- Si DB with three C nearest neighbours near the interface of SiO$_2$/4H-SiC, polar faces, 0.8 Å into the 4H-SiC from interface 1, the Si face, (0001), of 4H-SiC against SiO2, total charge 0, reaction: Si• + NH3 → Si-NH2 + H: r2SCAN+rVV10 (remark: one path at one site in one model; an end point may not be fully relaxed; not checked against measurements) final-state energy on the reaction path, measured from the unreacted neutral dangling bond and isolated NH$_3$ 1.65 eV
- Cl atom transfer from adsorbed NbCl$_5$ to the Si-terminated NbSi$_2$(10$\bar{1}$2) surface, leaving NbCl$_4$*: rev-vdW-DF2 (remark: the surface itself rearranges; it probably has a faster way to split) Nb-Cl bond length in the transition state (breaking bond) 3.46 Å, absolute value of the transition-state imaginary frequency, frozen slab 16 cm⁻¹, net Bader charge of the adsorbate at the transition state -1.45 e, ZPE correction to E$_a$,fwd -0.02 eV
- wurtzite-type AlN with gallium substituted on 50% of the cation sites, stress-free, one quasi-random Al24Ga24N48 cell: r2SCAN+rVV10 low-frequency dielectric constant for E ⊥ c, clamped cell 8.61, static relative permittivity ε$_r$ along c at constant strain 9.72
- lone copper adatom on a pseudomorphic Rh monolayer film on Ru(0001): RPBE (remark: the same calculation in r2SCAN+rVV10 missed its lab check on metal adatoms; the added element's arrangement is assumed) adatom adsorption energy, E$_{ads}$ = E(slab+atom) − E(slab) − E(atom) -2.549 eV
- the reaction CH3O* → CH3* + O* on Co/Si-terminated CoSi(100): RPBE//rev-vdW-DF2 E$_{TS}$ − E$_{IS}$, with the adsorbed reactant as initial state 1.57 eV
- LiBi in P4/mmm: PBEsol + Boltzmann transport (remark: the same calculation in r2SCAN missed its lab check) electron-phonon resistivity at 373 K along [100] 9.53 μΩ cm, ρ$_{ph}$ along the c axis at 373 K 24.6 μΩ cm, directionally averaged electron-phonon resistivity at 373 K 12.0 μΩ cm
- 3C-SiC in F$\bar{4}$3m, No. 216, cobalt incorporated on the silicon sublattice: r²SCAN Bader charge of the Co atom in charge state +1 0.85 e, Bader charge of the Co atom in charge state 0 0.86 e
- a rearranged form of fluorinated β-Ga2O3(010), with terminal F and bridging F, 1.37 nm² cell: r2SCAN+rVV10 highest occupied state of the slab's upper half relative to the vacuum level -9.55 eV, CBM of the slab's upper half vs. vacuum -6.12 eV
- Zn$_{0.67}$Mg$_{0.33}$O in the wurtzite structure with 4.17% of its O atoms removed without charge compensation, stress-free, one quasi-random Zn32Mg16O46 cell, single domain: GGA-PBEsol (remark: not checked against measurements) elastic tensor component C$_{11}$ 189 GPa, elastic tensor component C$_{12}$ 106 GPa, elastic tensor component C$_{13}$ 92 GPa, elastic tensor component C$_{33}$ 170 GPa, elastic tensor component C$_{44}$ 42 GPa
- gaseous V(NEtMe), name: (ethylmethylamido)vanadium: ωB97M-V without VV10//ωB97X-D3(BJ) molecular dipole moment 0.60 D
- homogeneous gas-phase protolytic reaction between InCl$_3$ and HCOOH producing In(HCOO)Cl$_2$ and HCl: transition-state theory with Eckart tunneling on ωB97M-V//ωB97X-D3(BJ) (remark: this method missed its lab check on rates; overstated, as the saddle lies below the reactants) common logarithm of the limiting high-pressure reaction probability per collision at 100 °C -3.9, common logarithm of the limiting high-pressure reaction probability per collision at 200 °C -4.1, common logarithm of the limiting high-pressure reaction probability per collision at 300 °C -4.2, common logarithm of the limiting high-pressure reaction probability per collision at 400 °C -4.2
- F_O in low-density a-InGaZnO$_4$ (4.75 g/cm³), at an O site originally bonded to Ga at 1.83 Å, Zn at 2.00 Å, In at 2.06 Å: HISS (remark: a learned potential made the glass; not checked against measurements; one site in one model) ΔE$_{rxn}$ of O vacancy filling (½F$_2$ reference, charge 0 → +1, E$_F$ = E$_C$, negative when favored) -4.08 eV, ΔE$_{rxn}$ of O vacancy filling (½F$_2$ reference, charge +2 → +1, E$_F$ = E$_C$, negative when favored) -5.35 eV